Within PBEsol, Mn substituting for Cu at the Σ5 (310)[001] symmetric tilt grain boundary in θ-CuAl2 (2.2 solute atoms per nm²) (remark: may include another fault beside the boundary; the solute's site lies off the boundary plane; the functionals differ on the solute's moment) is found to have a Mn solute magnetic moment of 1.39 Bohr magnetons.
a symmetric Σ9 (221)[1-10] tilt boundary with Mn-for-Al substitution in RuAl (CsCl prototype) (1.25 solute atoms per nm²) was studied in PBEsol (remark: the solute's site lies off the boundary plane), where its Mn solute magnetic moment equals 2.73 Bohr magnetons.